Q: What does hybrid DFT (HSE06) give for the lanthanum-aluminum pair (La_Zr–Al_Zr) in monoclinic zirconia (space group P2_1/c, #14) (charge -1, spin 1/2, about C1 symmetry, nucleus: Zr with 7 O at 2.02 to 2.34 Å, 3.62 Å from the atom with the most spin) (remark: this charge is never the stable one; the isotropic part lacks core polarization)?
A: The Zr-91 spin-dipolar hyperfine constant A_dip (A∥ = A_iso + 2A_dip) is -0.95 MHz.